amorphous InGaZnO4 (a-InGaZnO4), O atom (bonded to 1 Ga and 3 Zn; 3.65 Å from the defect) at interstitial H (charge -1; as a hydroxyl; nearest metals Ga at 2.6 Å, Zn at 2.6 Å, Zn at 2.7 Å, In at 3.0 Å and Ga at 3.2 Å) by r²SCAN (remark: not checked against measurements; a learned potential made the glass; it may ionize in a larger cell; metals trap two of the electrons, and in HSE06 such forms are almost never as stable as charge +1; includes a lasting rearrangement of the glass; without the cell's charged background, about 0.2 eV higher per unit of positive charge; with the core hole its sign may differ) -> initial-state O 1s core-level shift (CLS) from the mean O binding energy in the defect-free film 0.29 eV, initial-state chemical shift of the O 1s XPS binding energy from the same atom's defect-free value 0.03 eV